1. InGaZnO₄ in the amorphous state, In atom (neighbours O at 2.14, 2.15, 2.16, 2.18, 2.19 and 2.20 Å; nearest metal Zn at 2.95 Å; 3.23 Å from the defect) at an O vacancy with one H 2.7 Å away (charge 0; as H on metal; the missing O was bonded to 1 In, 1 Ga and 1 Zn; the metals nearest to the vacant site are In at 2.0 Å, Zn at 2.1 Å, Zn at 2.3 Å, Zn at 3.1 Å and In at 3.2 Å): LAK on r²SCAN geometries (remark: a learned potential made the glass; the structure isn't a minimum in HSE06; it may ionize in a larger cell; this form is never the stable one in HSE06) s-projected atomic spin population (PAW sphere) 0.003 electrons, α minus β p-electron population in the atom's PAW sphere 0.000 electrons, l = 2 spin population in the atom's PAW augmentation sphere 0.000 electrons